Crystal  Symmetry  Case  Method  Remark  Nuclear quadrupole coupling e²qQ/h of ⁵³Cr [MHz]  Quadrupole asymmetry parameter
monoclinic ZrO2  P21/c  Cr on Zr's site, charge -1, spin 3/2, about C1 symmetry, nucleus: Cr with 6 O at 1.93 to 2.23 Å, part of the defect and with the most spin  HSE06 hybrid DFT  not checked against measurements  6.37  0.35